## Sr2MgPbO in P4/mmm
r²SCAN+rVV10 results
mean atomic volume: 24 Å^3/atom

## lanthanum molybdenum arsenide La3MoAs5 in P63/mcm, No. 193
r²SCAN+rVV10 results
site magnetic moment (max.): 1.07 μ_B
volume magnetization μ_0M: 0.08 T
absolute spin polarisation at the Fermi level: 46 %
energy of the lowest non-ferromagnetic order relative to the ferromagnetic state: 11 meV per magnetic atom

## barium tin germanide BaSnGe in P-3m1, No. 164, (10-12) slab
r2SCAN results
E_vac − E_F: 3.2 eV

## B2 TiNi in Pm-3m
r2SCAN results
calculated band gap: 0.0 eV
expt.: band gap 0 eV (austenite, metallic, no gap)

## La1 S6 Sb1 Ti1 in Cmc21, No. 36, spin polarization neglected
r²SCAN+rVV10 results
crystallographic density D_x: 4.16 g/cm³
crystal binding energy relative to isolated atoms: 4.60 eV/atom

## Ca5Ni9 in R3m
a search for other structures (r²SCAN, from learned potentials' guesses) results
relative energy of the lowest competing CSP structure (this crystal = 0): 6 meV/atom

## manganese niobium sulfide MnNb7S4 in P4mm, No. 99, j: 0.62, double counting: fixed, bands: pbesol, kelvin: 600
PBEsol+DMFT at 600 K with J = 0.62 eV and a fixed double counting results
relative DMFT spectral weight of the magnetic ions at the poorer gap edge (taken as 0 for no gap or a gap set by a wide band): 0.00 %

## titanium chromium carbide Ti15CrC13 in R3m, No. 160
PBEsol results
E_form: -0.8 eV/atom